DFT results

SnAu (space group No. 194) (NiAs-type structure, in shear on (0001) along [2-1-10], other stresses relaxed) was studied in r²SCAN (remark: past the first instability in r2SCAN), where its shortest Au-Sn distance (among the unstrained crystal's neighbours, at the highest stress) equals 2.73 Å, its longest Au-Sn distance (among the unstrained crystal's neighbours, at the highest stress) equals 3.19 Å, its shortest Au-Au distance (among the unstrained crystal's neighbours, at the highest stress) equals 2.97 Å and its longest Au-Au distance (among the unstrained crystal's neighbours, at the highest stress) equals 2.97 Å.